Calculated properties

tetragonal Ca5InSn4 (P4/mmm); DFT (r2SCAN); Re ε_r at 633 nm wavelength -7.6; ε_2 at 633 nm 7.9
orthorhombic ScRhGa4 (Cmcm); DFT (r2SCAN); Re ε_r at 633 nm wavelength -2.1; ε_2 at 633 nm 27
tetragonal Y5CSe4 (I4/mmm); DFT (r2SCAN); Re ε_r at 633 nm wavelength 4.2; ε_2 at 633 nm 3.9
monoclinic Ba2Pd6InGe (C2/m); DFT (r2SCAN); Re ε_r at 633 nm wavelength 3.4; ε_2 at 633 nm 18
SrLaPd2Ge4 (Amm2); DFT (r2SCAN); Re ε_r at 633 nm wavelength -0.60; ε_2 at 633 nm 13
Ir3Pt (P4/mmm); DFT (r2SCAN); Re ε_r at 633 nm wavelength -25; ε_2 at 633 nm 31
La2NiZn (P21/m); DFT (r2SCAN); Re ε_r at 633 nm wavelength -4.5; ε_2 at 633 nm 16
monoclinic Ag2GaSn (P2_1/m); DFT (r2SCAN); Re ε_r at 633 nm wavelength -20; ε_2 at 633 nm 21
tetragonal Ti5Ta2Co2Zn (P4/mbm); DFT (r2SCAN); Re ε_r at 633 nm wavelength 1.4; ε_2 at 633 nm 26
orthorhombic NbRh2Au (Pmmn); DFT (r2SCAN); Re ε_r at 633 nm wavelength 7.6; ε_2 at 633 nm 32
monoclinic Ag2Zn5Ga5 (C2/m); DFT (r2SCAN); Re ε_r at 633 nm wavelength -36; ε_2 at 633 nm 31
tetragonal SrW2Si2C (P4/mmm); DFT (r2SCAN); Re ε_r at 633 nm wavelength 6.2; ε_2 at 633 nm 21